First-principles data

tetragonal AgCuTi (I4mm); DFT-HSE06 (remark: without LO-TO splitting); highest Γ-point phonon frequency: 244 cm^-1
monoclinic ordered AlSCl0.5Br0.5 (Cm), (010) plane strained biaxially by -1.2%; r²SCAN+D3(BJ) (remark: without LO-TO splitting); highest Γ-point phonon frequency: 563 cm^-1
monoclinic HgZn2AsI3 (Pm); DFT-HSE06 (remark: without LO-TO splitting); highest Γ-point phonon frequency: 253 cm^-1
tetragonal SnHf2 (I4/mcm); DFT-r2SCAN (remark: without LO-TO splitting); highest Γ-point phonon frequency: 255 cm^-1
tetragonal K2RbFrOCl2 (I4mm); DFT-r2SCAN (remark: without LO-TO splitting); highest Γ-point phonon frequency: 277 cm^-1
Cu2Si (Fm-3m), on the lattice of Cu2Ge; WC (remark: without LO-TO splitting); highest Γ-point phonon frequency: 289 cm^-1
CuGa3P2Se2 (P-4m2); AM05 (remark: without LO-TO splitting); highest Γ-point phonon frequency: 362 cm^-1
orthorhombic InGa2AsSb2 (Imm2), under uniaxial strain of +1.5% in the [001] direction; PET-MAD-S 1.6 (machine-learned potential) (remark: without LO-TO splitting); highest Γ-point phonon frequency: 230 cm^-1
tetragonal Zn4WTi (P4/mmm); MACE-MPA-0 (machine-learned potential) (remark: doubtful: it relaxed to a cell whose proportions differ from the given one's by over 8%; without LO-TO splitting); highest Γ-point phonon frequency: 201 cm^-1
cubic double perovskite TaScBa2O6; DFT-PBEsol (remark: without LO-TO splitting); highest Γ-point phonon frequency: 809 cm^-1
hexagonal SnCuHf (P63mc), under uniaxial strain of +1% in the [1-100] direction; DFT-r2SCAN (remark: without LO-TO splitting); highest Γ-point phonon frequency: 207 cm^-1
rhombohedral AgCaSCl (R3m); r²SCAN+rVV10 (remark: without LO-TO splitting); highest Γ-point phonon frequency: 254 cm^-1